First-principles data

Formula	Case	Theory	Remark	Result
non-crystalline InGaZnO4 formed by cooling at 3 kelvin per picosecond	O atom (bonded to 1 In and 3 Zn at 2.00 to 2.18 Å), pristine structure from quench run 5	LAK on r²SCAN geometries	such values missed their lab check; a learned potential made the glass	quadrupole coupling C_Q of ¹⁷O 2.38 MHz
amorphous In-Ga-Zn oxide (In:Ga:Zn = 3:1:1)	O atom (bonded to 1 In, 2 Ga and 1 Zn; 3.29 Å from the defect) at interstitial H (charge +1; as a hydroxyl; nearest metals In at 2.5 Å, Ga at 2.6 Å, In at 2.7 Å, In at 2.7 Å and In at 2.8 Å)	DFT (r2SCAN)	such values missed their lab check; a learned potential made the glass; the sign means little, as η is near 1	quadrupole coupling C_Q of ¹⁷O 1.61 MHz; field-gradient asymmetry η 0.98
a-InGaZnO (In:Ga:Zn = 2:1:2)	O atom (bonded to 3 In and 1 Ga; 3.11 Å from the defect) at an O vacancy (charge 0; the missing O was bonded to 1 In, 1 Ga and 2 Zn; nearest metals Zn at 1.6 Å, Ga at 1.8 Å, Zn at 1.8 Å, In at 2.9 Å and Zn at 3.4 Å)	DFT (r2SCAN)	such values missed their lab check; a learned potential made the glass	quadrupole coupling C_Q of ¹⁷O 2.51 MHz; field-gradient asymmetry η 0.78